DFT-r2SCAN gives NiIn3 [Cm] a formation energy of -0.15 eV per atom.
r²SCAN+rVV10 predicts that the (10-1) surface of LaTa2O6 [C2/m] has a surface energy of 1.13 J/m².
r²SCAN+rVV10 gives the (11-22) surface of Ba2Ir [P6_3/mmc] a surface energy of 0.27 J/m².
PBE0 gives Ba7Ca8Ni(O2)16 [P1] a volume of 14.8 Å³ per atom.
DFT-r2SCAN gives Y4CoAu3Pb4 [P-43m] a largest atomic moment of 1.72 μB, a magnetisation of 0.06 T, a size of the spin polarisation at Fermi level of 20 % and a lead of parallel spins over the best other order of 25 meV per magnetic atom.
DFT-HSE06 predicts that LaB3N4 [P-62c] has a theoretical least direct gap of 2.67 eV.
r²SCAN+rVV10 predicts that CsRbC2O4 [Pnma] has a net magnetic moment of 0.00 μB per atom.
DFT-r2SCAN predicts that Zr4W3Mo3Si2 [P-6m2] has a volume of 17.5 Å³ per atom.